We ran r2SCAN-D4//ωB97X-D3(BJ) on electron attachment to an isolated Mg(CF<sub>3</sub>)<sub>2</sub> molecule with dissociation into neutral Mg(CF<sub>3</sub>) and the CF<sub>3</sub>⁻ anion (remark: not checked against measurements) and found that its thermochemical threshold at 0 K is 0.95 eV.
We ran DFT-HSE06 on C on Al's site in zinc-blende AlAs in F-43m (remark: this method missed its lab check on levels) and found that its emission linewidth at 300 K for hole capture by the 0 charge state is 0.27 eV.
When polar orthorhombic (Pca21) Hf<sub>0.5</sub>Zr<sub>0.5</sub>O<sub>2</sub> with Ce on 6.25% of the cation sites ((111) film at +3% biaxial strain, one quasi-random Hf15Zr15Ce2O64 cell, uniform polarization reversal with the polar and spacer layers swapping roles) is calculated with DFT-r2SCAN (remark: the same calculation in r2SCAN+rVV10 missed its lab check; real films switch at far lower fields), the intrinsic coercive field from the maximum slope of the switching path, forward is 7.6 MV/cm and the intrinsic E<sub>c</sub> from the steepest slope of the path (backward) is 8.8 MV/cm.
We ran DD-r2SCAN on Be on C's site in 4H-SiC in P63mc (on the quasi-cubic site of C, net spin 2 μB at charge 0 and 1 μB at charge -1) (remark: the same atoms are lower as another defect; the spin is unsure; such barriers missed their lab check, and real ones can be far lower) and found that its nonradiative electron capture barrier in the Marcus approximation, charge state 0 before capture is 0.85 eV and its ΔE<sub>b</sub> for h⁺ capture (Marcus), initial charge state -1 is 1.05 eV.
When the reaction of HF with SiCl(OH)<sub>2</sub>(OSiH<sub>3</sub>) in water to give HCl and SiF(OH)<sub>2</sub>(OSiH<sub>3</sub>) (undissociated molecules at 1 mol/L in pure water, no explicit solvent) is calculated with LC-ωPBE-D3(BJ)/SMD//B3LYP-D4 (remark: checked against only a few measurements; the continuum hydrates HF too weakly), the Δ<sub>r</sub>G(25 °C) is -41.2 kJ mol⁻¹.
When the metal atom (of those within 4 Å) whose 1s level changes most at interstitial H (charge +1) in amorphous indium zinc oxide with an atomic In:Zn ratio of 1:1 is calculated with HSE06 ΔSCF on r2SCAN geometries (remark: not checked against measurements; a learned potential made the glass; without the cell's charged background, about 0.2 eV higher per unit of positive charge; most sites include a lasting rearrangement of the glass), the mean In 3d core-level binding-energy shift over 8 In sites (relative to the In mean in the defect-free film) is 0.15 eV, the minimum In 3d core-level binding-energy shift over 8 In sites (relative to the In mean in the defect-free film) is -0.01 eV, the In 3d binding energy minus its mean over In atoms in the defect-free film, highest of 8 sites where the atom in question is In is 0.40 eV, the In 3d BE shift vs. the defect-free film's In mean (average of the 4 sites with 5 O as bonded neighbors) is 0.15 eV and the In 3d BE shift vs. the defect-free film's In mean (average of the 4 sites with 6 O as bonded neighbors) is 0.15 eV.
We ran DD-RSH-CAM on interstitial tantalum (Ta<sub>i</sub>) in GeSi<sub>3</sub> in P-4m2 (an ordered alloy) (remark: a lower state may be missing; this method missed its lab check) and found that its lowest value of q among the stable charge states is 0.00 e.
We ran HSE06 on r2SCAN geometries on a Ga atom (bonded to 4 O; 3.94 Å from the defect) at an O vacancy holding two H (charge 0; as two H on metals; the missing O was bonded to 2 Ga and 1 Zn; nearest metals Ga at 1.8 Å, Zn at 1.9 Å, Ga at 2.2 Å, Zn at 3.2 Å and Ga at 3.2 Å) in amorphous gallium zinc oxide with an atomic Ga:Zn ratio of 1:1 (remark: such values missed their lab check; a learned potential made the glass) and found that its ⁷¹Ga quadrupolar coupling constant C_Q is 21.6 MHz.
We ran r2SCAN+rVV10 on the reaction NH2* + H* → NH3(g) (recombinative desorption) at two neighbouring top atoms (Ga-NH2 and Ga-H) on otherwise H-terminated GaN(0001) with one Si atom substituted at the nearest equivalent top-layer site not bonded to the reaction site (H on three top atoms in four, 1.05 nm² cell) (remark: the surface rearranged as it relaxed) and found that its ZPVE correction to the activation barrier is -0.11 eV and its zero-point correction to ΔE<sub>rxn</sub>, to the separated products is -0.04 eV.
When a P atom (bonded to 3 O and C) of intact adsorbed BuPO3H2 on HfO<sub>2</sub>(-111) (monoclinic, hydroxylated, 2.3 terminal OH nm⁻² + 2.3 bridging OH nm⁻²) (coverage 0.76 per nm²) is calculated with HSE06 ΔSCF on r2SCAN+rVV10 geometries (remark: not checked against measurements; at best metastable, as a reacted form is lower), the core-level P 2p3/2 binding-energy shift (relative to P bonded to 3 O and C in gaseous BuPO3H2) is -0.72 eV.
We ran r2SCAN+rVV10 on the reaction [CH3S]* + HfCp(NMe2)3 → NMe2* + [CH3S]Hf(C5H5)(NMe2)2 (HfCp(NMe2)3 = (cyclopentadienyl)tris(dimethylamido)hafnium) at a full inhibitor layer of methanethiol (bound by MeSH → CH3S* + ½ H2; 6.3 per nm²), less one molecule per cell, on clean ruthenium (0001) surface (1.57 nm² cell) (remark: an unconfirmed saddle) and found that its q<sub>B</sub>(reacting Ru, TS) from Bader charge analysis is 0.24 e, its q<sub>B</sub>(reacting S, TS) from Bader charge analysis is -0.43 e, its q<sub>B</sub>(reacting Hf, TS) from Bader charge analysis is 2.32 e and its q<sub>B</sub>(reacting N, TS) from Bader charge analysis is -1.10 e.
When a pair of neutral Kr atoms in vacuum (lowest electronic state found, relative to the separate atoms) is calculated with scalar-relativistic LDA (remark: the same calculation in r2SCAN missed its lab check on noble gases' repulsion below 80 eV), the interatomic potential energy U(r) at r = 0.7 Å is 654.6 eV, the interatomic potential energy U(r) at r = 0.8 Å is 406.5 eV, the interatomic potential energy U(r) at r = 0.9 Å is 267.5 eV, the interatomic potential energy U(r) at r = 1 Å is 181.9 eV, the interatomic potential energy U(r) at r = 1.1 Å is 125.6 eV and the interatomic potential energy U(r) at r = 1.2 Å is 87.60 eV.
We ran DFT-r2SCAN on an O atom (bonded to 1 In and 3 Zn; 3.47 Å from the defect) at an O vacancy holding two H (charge +2; as one H on metal and a hydroxyl; the missing O was bonded to 2 In and 1 Ga; nearest metals Ga at 1.7 Å, In at 2.1 Å, Zn at 3.2 Å, In at 3.3 Å and Zn at 3.4 Å) in amorphous In-Ga-Zn oxide (In:Ga:Zn = 5:1:6) (remark: not checked against measurements; a learned potential made the glass; without the cell's charged background, about 0.2 eV higher per unit of positive charge; with the core hole its sign may differ) and found that its initial-state O 1s core-level shift (CLS) from the mean O binding energy in the defect-free film is -0.23 eV and its initial-state oxygen 1s core-electron binding energy minus that of the same atom without the defect is 0.08 eV.
When an O atom (neighbours Zn at 2.00 Å (which has 4 O), In at 2.09 Å (4 O), In at 2.15 Å (4 O), In at 2.64 Å (6 O); 2.75 Å from the defect) at an O vacancy (charge +1; the missing O was bonded to 4 In; nearest metals In at 2.2 Å, In at 2.3 Å, In at 2.4 Å and In at 2.7 Å) in amorphous In-Ga-Zn-O (In:Ga:Zn = 10:1:1) is calculated with LAK on r2SCAN geometries (remark: a learned potential made the glass; it may ionize in a larger cell; this form is never the stable one in HSE06), the l = 0 component of the spin population in the atom's PAW augmentation sphere is 0.007 electrons and the atomic p spin population (PAW sphere) is 0.044 electrons.
We ran HSE06 on r2SCAN geometries on an O atom (bonded to 1 In, 1 Ga and 2 Zn; 2.44 Å from the defect) at an O vacancy (charge +2; the missing O was bonded to 1 In, 1 Ga and 2 Zn; nearest metals Zn at 2.4 Å, In at 2.4 Å, Zn at 2.6 Å, Ga at 2.8 Å and Ga at 3.6 Å) in amorphous In-Ga-Zn-O (In:Ga:Zn = 1:1:2) (remark: such values missed their lab check; a learned potential made the glass; includes a lasting rearrangement of the glass; the sign means little, as η is near 1) and found that its oxygen-17 quadrupolar coupling C_Q is -2.03 MHz.
When gaseous NS (name: nitrogen monosulfide) is calculated with ωB97M-V//ωB97X-D3(BJ), the cation relaxation energy (E<sub>relaxed</sub> − E<sub>neutral</sub> geometry) is -0.16 eV and the anion relaxation energy (E<sub>relaxed</sub> − E<sub>neutral</sub> geometry) is -0.19 eV.
We ran r2SCAN+rVV10 on rescaled rev-vdW-DF2 geometries on Sb substituting for one W atom in the first layer of the W(100) surface (remark: the same calculation in rev-vdW-DF2 missed its lab check on pure metals) and found that its substitution energy E<sub>sub</sub> with SbH<sub>3</sub> gas minus 3/2 H<sub>2</sub> as the Sb reservoir and solid W as the W reservoir is -3.48 eV and its segregation energy relative to the equivalent site 4.6 Å below the surface (negative if this site is favored) is -4.63 eV.
When a lanthanum-site vacancy (VLa) in rhombohedral LAO (in its lowest form at each charge) is calculated with DD-r2SCAN (remark: rough, as the host's stress is far from linear; the supercell may bias an open shell's anisotropy; not checked against measurements), the lowest principal elastic dipole moment at charge -2 and E<sub>F</sub> = E<sub>v</sub> (positive sign: defect expands the lattice) is -6.3 eV, the intermediate principal double-force moment of the defect (elastic dipole, positive = expansive), charge -2, Fermi level at the top of the valence band is 2.8 eV and the P<sub>max</sub>(q = -2, E<sub>F</sub> = E<sub>VBM</sub>), largest eigenvalue of the elastic dipole tensor (positive = expansion) is 4.9 eV.
When N on Si's site in beta-Si3N4 in P63/m (charge +2, spin 1/2, about Cs symmetry) is calculated with DD-PBE0 on HSE06 geometries, the total spin population on the N atoms is 0.98 electrons and the total spin population on the Si atoms is 0.02 electrons.
When an O atom (neighbours Ga at 1.81 Å (which has 4 O), In at 2.10 Å (5 O), In at 2.19 Å (6 O); 2.87 Å from the defect) at an O vacancy (charge +2; the missing O was bonded to 1 In, 1 Ga and 1 Zn; nearest metals Zn at 2.1 Å, Ga at 2.7 Å, In at 2.9 Å, Zn at 3.4 Å and Ga at 3.5 Å) in amorphous In-Ga-Zn oxide (In:Ga:Zn = 1:2:1) is calculated with LAK ΔSCF on r2SCAN geometries (remark: not checked against measurements; a learned potential made the glass; includes a lasting rearrangement of the glass; without the cell's charged background, about 0.2 eV higher per unit of positive charge), the ΔBE(O 1s) relative to the O mean in the defect-free film is 0.10 eV.
We ran B2GP-PLYP-D3(BJ)//ωB97X-D3(BJ) on the gas-phase dissociative ionization e⁻ + MoOBr4 → MoOBr3⁺ + Br + 2 e⁻ (remark: not checked against measurements) and found that its thermochemical threshold at 0 K is 9.63 eV.
We ran DFT-HSE06 on one F atom replacing one O atom in a-InGaZnO<sub>4</sub> cooled at a rate of 3 K ps⁻¹ (at an O site originally bonded to Zn at 1.96 Å, Ga at 2.02 Å, In at 2.19 Å, In at 2.26 Å, Fermi level at the conduction band minimum, against ½F2 and ½O2) (remark: a learned potential made the glass; not checked against measurements; one site in one model; in a larger cell the conduction band may take its electrons) and found that its E<sub>f</sub> (q = -1) is 0.52 eV.
We ran RPBE + defect scattering theory on interstitial nitrogen (N<sub>i</sub>) in Cu (copper) in Fm-3m and found that its residual resistivity increase per at.% of defects, dilute limit is 9.36 μΩ cm per at.%.
When the reaction Ir(Me-amd)* + H* → Ir* + HMe-amd* on Al/Ir-terminated IrAl(110) (HMe-amd: N,N'-dimethylacetamidine, Me-amd: N,N'-dimethylacetamidinate) is calculated with r2SCAN+rVV10//rev-vdW-DF2 (remark: the same calculation in rev-vdW-DF2 missed its lab check), the activation barrier with respect to the separately adsorbed reactants is 1.51 eV.
We ran r2SCAN+rVV10//rev-vdW-DF2 on the reaction RuCp2* → Ru(Cp)* + (Cp)* on Al-terminated RuAl(100) (remark: the same calculation in rev-vdW-DF2 missed its lab check; the saddle is mainly another motion than the bond's breaking) and found that its intrinsic activation energy of the surface step, from the adsorbed reactant is 1.97 eV and its transition-state energy referenced to the vapour-phase reactant is 1.36 eV.
We ran DFT-HSE06 on silver on the hafnium site (AgHf) in HfZrO<sub>4</sub> (HZO) in Pc (an ordered alloy, in its lowest form at each charge) (remark: not checked against measurements) and found that its formation energy change ΔE<sub>form</sub> at the VBM for defect charge -1 and a -1.5% hydrostatic change in cell volume is 21 meV, its formation energy change ΔE<sub>form</sub> at the VBM for defect charge -1 and a +1.5% hydrostatic change in cell volume is -28 meV, its formation energy at -2% (001) biaxial strain relative to the unstrained crystal, charge state -1, Fermi level at the valence band maximum is -152 meV, its formation energy at +2% (001) biaxial strain relative to the unstrained crystal, charge state -1, Fermi level at the valence band maximum is 84 meV, its strain-induced shift in formation energy for charge state q = -1 with E<sub>F</sub> at the valence band maximum, uniaxial stress along [100], ε = -1% is -12 meV and its strain-induced shift in formation energy for charge state q = -1 with E<sub>F</sub> at the valence band maximum, uniaxial stress along [100], ε = +1% is 8 meV.
We ran DFT-PBEsol on polar o-ZrO<sub>2</sub> with 6.25% of the cations replaced by Y and 1.56% of the O sites left vacant as compensation (stress-free, one quasi-random Zr30Y2O63 cell, uniform polarization reversal through the tetragonal structure) and found that its half of the polarisation reversal 2P_s along the c-axis is 48.8 μC/cm².
When diffusion of the Ga<sub>La</sub>-V<sub>La</sub> complex in A-type lanthana (path: the lowest for long-range travel within one plane, charge -3) is calculated with DFT-r2SCAN (remark: a rival form or path lies close; not checked against measurements), the migration energy E<sub>m</sub> at ΔV/V<sub>0</sub> = -1.5% (hydrostatic) is 1.566 eV, the migration energy E<sub>m</sub> at ΔV/V<sub>0</sub> = +1.5% (hydrostatic) is 1.427 eV, the diffusion barrier for the most favourable orientation under uniaxial [100] loading, strain -1% is 1.476 eV and the diffusion barrier for the most favourable orientation under uniaxial [100] loading, strain +1% is 1.496 eV.
We ran harmonic transition-state theory on rev-vdW-DF2 on the reaction Co(acac)* → Co* + acac* on Si-terminated CoSi2(111) (acac: acetylacetonate) (remark: this method missed its lab check on barriers; the barrier may be too low, as DFT didn't follow the whole path) and found that its log10 k<sub>f</sub>(200 °C) in s⁻¹ is 7.5, its log10 k<sub>f</sub>(300 °C) in s⁻¹ is 8.7, its log10 k<sub>f</sub>(400 °C) in s⁻¹ is 9.5 and its log10 of the reverse reaction rate per site in s⁻¹ at unit coverages and 300 °C is 7.1.
We ran HSE06 ΔSCF on r2SCAN+rVV10 geometries on a C atom (in C7H18NSi, which has no bond to the surface; bonded to 2 H, N and C; one of 2 alike) of reacted trimethyl(pyrrolidino)silane (turned into C7H18NSi (with H from the slab, with no bond to the surface)) on a-SiO<sub>2</sub> (4.1 OH/nm²) (coverage 0.69 per nm²) (remark: its lab check passed, but had no case like this; one small patch, and a learned potential made the glass; the surface is metastable, as it has a lower form; other products may be lower) and found that its C 1s core-electron binding energy (CEBE) from the adsorbate-free substrate's vacuum level on a scale anchored to one measured line is 291.78 eV.
When the aqueous conversion of [Co(SO4)2(H2O)4]²⁻ (octahedral, quartet, ligand bound by 2 sulfuryl O) to [Co(SO4)2(H2O)3]²⁻ (octahedral, quartet, ligand bound by 3 sulfuryl O) (balanced by liquid water; ligand, in any protonation state: sulfate) is calculated with r2SCAN-D4/SMD//B3LYP-D4 with no outer waters (remark: not checked against measurements), the standard-state Gibbs free energy change (25 °C) is 4.8 kJ mol⁻¹.
We ran HSE06 on r2SCAN geometries on a Zn atom (bonded to 4 O; 3.57 Å from the defect) at an O vacancy (charge 0; the missing O was bonded to 1 In, 2 Ga and 1 Zn; nearest metals Ga at 1.7 Å, Ga at 1.7 Å, Zn at 1.8 Å, In at 2.7 Å and Ga at 3.2 Å) in amorphous In-Ga-Zn-O (In:Ga:Zn = 1:3:6) (remark: such values missed their lab check; a learned potential made the glass) and found that its ⁶⁷Zn quadrupole coupling constant (C_Q) is 42.7 MHz.